According to r2SCAN meta-GGA, NbOs3 (#221) (remark: doubtful) has a stiffness matrix element C11 of 524.7 GPa.